Simulation summary

Compound, Space group, Case, Functional, Result
BaB2H2, P-3m1, -, MACE-MPA-0 (machine-learned potential), volume per atom 11.6 Å^3/atom
B₂PSb, "R3m, rhombohedral", +1.5% uniaxial strain along [0001], PBE+D3(BJ), electron effective mass m* 0.30 mₑ